Calculated properties

| Crystal | Space group | Case | Functional | Remark | Result |
|---|---|---|---|---|---|
| B impurity at the Mo(110)/bcc-Ta(110) coincidence-site-lattice interface | - | one solute atom per 0.63 nm², matched at 9:8 surface cells, rotated by 19.5°, Ta strained by 1.1% and 1.1% | DFT-PBEsol | the same calculation in r2SCAN missed its lab check; an idealized interface, with no sites tried inside the Ta; an atom of the conductor has entered the other material | Rice-Wang embrittlement energy per solute atom, signed negative for embrittlers and positive for cohesion enhancers, solute ending up on the Mo fracture surface -0.75 eV |
| amorphous InGaZnO4 | - | O atom (bonded to 1 In and 2 Ga at 1.81 to 2.18 Å), defect-free, quenched sample 3 | HSE06 on r2SCAN geometries | such values missed their lab check; a learned potential made the glass | C_Q (e²qQ/h) of ¹⁷O 5.73 MHz |
| the gas-phase reaction GaCl2(NEt2) → GaCl(NEt2) + Cl | - | - | ωB97M-V//PBE0-D3(BJ) | not checked against measurements | bond strength as the dissociation enthalpy at T = 298 K 423.2 kJ/mol; Gibbs energy change on reaction at 298 K and 1 bar 380 kJ/mol; Gibbs energy change on reaction at 500 K and 1 bar 350 kJ/mol; Gibbs energy change on reaction at 700 K and 1 bar 320 kJ/mol |
| the gas-phase dissociative ionization e⁻ + ZnEt2(NHMe2) → ZnEt(NHMe2)⁺ + C2H5 + 2 e⁻ | - | - | ωB97M-V//ωB97X-D3(BJ) | not checked against measurements | 0 K thermochemical threshold energy 7.62 eV |
| fluorine-terminated m-HfO2(-111) with a F surface density of 18.3 nm⁻² | - | reaction Hf(hfac)2* + 2 F* → Hf vacancy + HfF2(hfac)2(g) at a top Hf atom (originally bonded to already come out onto the surface, 6.3 Å from its site, and has 6 F), in a rebuilt form of the surface, 1.31 nm² cell | rev-vdW-DF2//r2SCAN+rVV10 | not checked against measurements; crowded by its periodic images; the surface has many rebuilt forms, and lower ones may exist; the surface is metastable, as it has a lower form | energy cost of releasing the etch product from the surface into the gas phase 2.84 eV |
| molybdenum (Mo) | Im-3m | isolated 0.63 nm thick (100) slab, 4 atomic layers | RPBE on rescaled r2SCAN geometries | this method missed its lab check on elements' work functions | Φ 3.65 eV |
| trimethylgallium adsorbed on clean GaN(10-10) | - | coverage 1.01 per nm², reacted: split into GaCH3 (on Ga and N) and 2 × CH3 (on Ga), 2 Ga-C bonds opened | r2SCAN+rVV10 | not checked against measurements; other products may be lower | reaction energy for chemisorption from the gas, with reaction at the surface (negative = exothermic) -2.71 eV |
| 4H-silicon carbide | - | Si_i, net spin 1 μB at charge +1 and 0 μB at charge 0 | DFT-HSE06 | a lower state was found; one charge is never the lowest (negative U); such values missed their lab check | luminescence band width at 0 K for capture of an electron by the defect with charge +1 0.39 eV; luminescence band width at 0 K for capture of a hole by the defect with charge 0 0.40 eV |
| free pair of neutral argon and manganese atoms | - | lowest electronic state found, classical scattering by the repulsive part of the potential, by centre-of-mass energy | scalar-relativistic LDA | not checked against measurements | momentum-transfer cross section at 100 eV 3.13 Å²; momentum-transfer cross section at 300 eV 1.82 Å²; momentum-transfer cross section at 1000 eV 0.940 Å²; momentum-transfer cross section at 3000 eV 0.440 Å² |
| gas-phase electron-impact dissociative ionization GaCl2(NSi2H6) + e⁻ → NSi2H6⁺ (rearranged) + GaCl2 + 2e⁻ | - | - | B2GP-PLYP-D3(BJ)//ωB97X-D3(BJ) | not checked against measurements | 0 K thermochemical threshold energy 9.76 eV |
| cubic yttrium oxide | - | Si_Y-H_i complex, in its lowest form at each charge | DFT-HSE06 | not checked against measurements | formation energy relative to the unstrained crystal at -1.5% hydrostatic volume strain, charge +2, Fermi energy at the valence band edge -126 meV; formation energy relative to the unstrained crystal at +1.5% hydrostatic volume strain, charge +2, Fermi energy at the valence band edge 108 meV; change in defect formation energy at -2% biaxial strain in the (001) plane, most favorable orientation, charge state +2, Fermi level at the VBM -205 meV; change in defect formation energy at +2% biaxial strain in the (001) plane, most favorable orientation, charge state +2, Fermi level at the VBM 139 meV; formation energy at -1% strain under [110] uniaxial stress relative to the unstrained crystal, charge state +2, energetically most favourable orientation, Fermi level at the valence band maximum -58 meV; formation energy at +1% strain under [110] uniaxial stress relative to the unstrained crystal, charge state +2, energetically most favourable orientation, Fermi level at the valence band maximum 14 meV |
| (31-41) twin boundary in WC-type WC | - | - | DFT-r2SCAN | not checked against measurements | grain boundary energy 3.717 J/m^2; excess volume per unit area 0.20 Å |